First-principles data

r2SCAN on HSE06 geometries run on 4H-CSi, point defect Cu(Si), 4H structure, spin-1 center with net charge -1, h site of the Si sublattice, roughly C_3v symmetry (remark: not fully relaxed) finished: total spin population on the C atoms = 1.30 electrons, total spin population on the Cu atoms = 0.58 electrons, total spin population on the Si atoms = 0.12 electrons
DD-PBE0 on HSE06 geometries run on diamond cubic Si, C(i)-S(Si) pair, q = +1, S = 1/2, approximate Cs symmetry finished: total spin population on the C atoms = 0.36 electrons, total spin population on the S atoms = 0.01 electrons, total spin population on the Si atoms = 0.63 electrons
r2SCAN on HSE06 geometries run on α-quartz O2Si, Ga(Si)-C(Si) pair, 0 charge state, S = 1/2, symmetry close to C1 finished: total spin population on the C atoms = 0.00 electrons, total spin population on the Ga atoms = 0.00 electrons, total spin population on the O atoms = 1.01 electrons, total spin population on the Si atoms = -0.01 electrons